{"formula": "Li₄BiInO₆", "sg": "C2", "xc": "r2SCAN shifted to the HSE06 gap", "absorption threshold for vertical transitions at α = 1 μm⁻¹ [eV]": 3.71, "computed optical absorption onset relative to Eg [eV]": 0.30, "absorption threshold for vertical transitions at α = 10 μm⁻¹ [eV]": 4.16, "coefficient of direct absorption for 589 nm light [per μm]": 0.00, "ideal solar conversion efficiency of a 0.5 micron thick PV cell without phonon-assisted absorption [%]": 0.5}
{"formula": "C₁₀H₂F₄O₂S", "sg": "P-1", "xc": "r2SCAN+rVV10 shifted to the HSE06 gap", "absorption threshold for vertical transitions at α = 1 μm⁻¹ [eV]": 4.58, "computed optical absorption onset relative to Eg [eV]": 0.43, "absorption threshold for vertical transitions at α = 10 μm⁻¹ [eV]": 4.82, "coefficient of direct absorption for 589 nm light [per μm]": 0.00, "ideal solar conversion efficiency of a 0.5 micron thick PV cell without phonon-assisted absorption [%]": 0.0}
{"formula": "Al2(B3O7)(OH)", "sg": "Pnma", "xc": "r2SCAN shifted to the HSE06 gap", "absorption threshold for vertical transitions at α = 1 μm⁻¹ [eV]": 7.81, "computed optical absorption onset relative to Eg [eV]": 0.55, "absorption threshold for vertical transitions at α = 10 μm⁻¹ [eV]": 8.84, "coefficient of direct absorption for 589 nm light [per μm]": 0.00, "ideal solar conversion efficiency of a 0.5 micron thick PV cell without phonon-assisted absorption [%]": 0.0}
{"formula": "C₁₄H₁₄Br₂O₂Se", "sg": "P-1", "xc": "r2SCAN+rVV10 shifted to the HSE06 gap", "absorption threshold for vertical transitions at α = 1 μm⁻¹ [eV]": 2.97, "computed optical absorption onset relative to Eg [eV]": 0.01, "absorption threshold for vertical transitions at α = 10 μm⁻¹ [eV]": 3.06, "coefficient of direct absorption for 589 nm light [per μm]": 0.00, "ideal solar conversion efficiency of a 0.5 micron thick PV cell without phonon-assisted absorption [%]": 4.9}
{"formula": "SrZnUO₅", "sg": "C2/c", "xc": "r2SCAN shifted to the HSE06 gap with spin–orbit coupling", "absorption threshold for vertical transitions at α = 1 μm⁻¹ [eV]": 3.75, "computed optical absorption onset relative to Eg [eV]": 0.31, "absorption threshold for vertical transitions at α = 10 μm⁻¹ [eV]": 4.71, "coefficient of direct absorption for 589 nm light [per μm]": 0.00, "ideal solar conversion efficiency of a 0.5 micron thick PV cell without phonon-assisted absorption [%]": 0.5}
{"formula": "C₁₁H₈BrN₃O₃", "sg": "P2₁", "xc": "r2SCAN+rVV10 shifted to the HSE06 gap", "absorption threshold for vertical transitions at α = 1 μm⁻¹ [eV]": 3.20, "computed optical absorption onset relative to Eg [eV]": 0.02, "absorption threshold for vertical transitions at α = 10 μm⁻¹ [eV]": 3.22, "coefficient of direct absorption for 589 nm light [per μm]": 0.00, "ideal solar conversion efficiency of a 0.5 micron thick PV cell without phonon-assisted absorption [%]": 2.0}
{"formula": "RbMgScCl₆", "sg": "P-31c", "xc": "r2SCAN+rVV10 shifted to the HSE06 gap", "absorption threshold for vertical transitions at α = 1 μm⁻¹ [eV]": 5.80, "computed optical absorption onset relative to Eg [eV]": 0.02, "absorption threshold for vertical transitions at α = 10 μm⁻¹ [eV]": 5.83, "coefficient of direct absorption for 589 nm light [per μm]": 0.00, "ideal solar conversion efficiency of a 0.5 micron thick PV cell without phonon-assisted absorption [%]": 0.0}
{"formula": "C20H34N4O8", "sg": "P-1", "xc": "r2SCAN+rVV10 shifted to the HSE06 gap", "absorption threshold for vertical transitions at α = 1 μm⁻¹ [eV]": 4.90, "computed optical absorption onset relative to Eg [eV]": 0.03, "absorption threshold for vertical transitions at α = 10 μm⁻¹ [eV]": 5.37, "coefficient of direct absorption for 589 nm light [per μm]": 0.00, "ideal solar conversion efficiency of a 0.5 micron thick PV cell without phonon-assisted absorption [%]": 0.0}
{"formula": "MgAl₂TiO₆", "sg": "R3", "xc": "r2SCAN shifted to the HSE06 gap", "absorption threshold for vertical transitions at α = 1 μm⁻¹ [eV]": 5.31, "computed optical absorption onset relative to Eg [eV]": 0.07, "absorption threshold for vertical transitions at α = 10 μm⁻¹ [eV]": 5.41, "coefficient of direct absorption for 589 nm light [per μm]": 0.00, "ideal solar conversion efficiency of a 0.5 micron thick PV cell without phonon-assisted absorption [%]": 0.0}
{"formula": "C₆H₈N₁₀S₂Zn", "sg": "P-1", "xc": "r2SCAN+rVV10 shifted to the HSE06 gap", "absorption threshold for vertical transitions at α = 1 μm⁻¹ [eV]": 4.47, "computed optical absorption onset relative to Eg [eV]": 0.01, "absorption threshold for vertical transitions at α = 10 μm⁻¹ [eV]": 4.51, "coefficient of direct absorption for 589 nm light [per μm]": 0.00, "ideal solar conversion efficiency of a 0.5 micron thick PV cell without phonon-assisted absorption [%]": 0.0}
{"formula": "Nd₂CoPtO₆", "sg": "P2₁/c", "xc": "r2SCAN+U shifted to the HSE06 gap", "remark": "4f levels left out", "absorption threshold for vertical transitions at α = 1 μm⁻¹ [eV]": 3.67, "computed optical absorption onset relative to Eg [eV]": 0.37, "absorption threshold for vertical transitions at α = 10 μm⁻¹ [eV]": 3.89, "coefficient of direct absorption for 589 nm light [per μm]": 0.00, "ideal solar conversion efficiency of a 0.5 micron thick PV cell without phonon-assisted absorption [%]": 0.7}
{"formula": "RbSr₂Cr₂F₁₁", "sg": "I4/mmm", "xc": "r2SCAN+U shifted to the HSE06 gap", "absorption threshold for vertical transitions at α = 1 μm⁻¹ [eV]": 6.89, "computed optical absorption onset relative to Eg [eV]": 0.92, "absorption threshold for vertical transitions at α = 10 μm⁻¹ [eV]": 6.92, "coefficient of direct absorption for 589 nm light [per μm]": 0.00, "ideal solar conversion efficiency of a 0.5 micron thick PV cell without phonon-assisted absorption [%]": 0.0}